Simulation summary

| compound | case | theory | remark | log10 of the reaction probability per collision from the gas (300 °C, if the layer doesn't block it) |
|---|---|---|---|---|
| chd* → cyclo[CH2CHCHCHCHCH]* + H* on the (110) facet of Mo precovered with 1.8 CH2CHCHCH2 per square nanometre | 1.12 nm² cell, chd: 1,3-cyclohexadiene | harmonic transition-state theory on RPBE//rev-vdW-DF2 | the layer has a lower arrangement that the search missed; any barrier to entering the layer is left out; may be too fast, as any rise to the separated fragments isn't counted | -0.8 |